First-principles data

## orthorhombic Gd<sub>2</sub>TiO<sub>5</sub>, temperature: 300 K
r²SCAN results
force from third-order IFCs as % of that from second-order IFCs at classical thermal displacements: 15
percentage contribution of four-phonon processes to the scattering of heat-carrying phonons: 8
coherences' conductivity κ<sub>C</sub> as a percentage of total lattice thermal conductivity: 27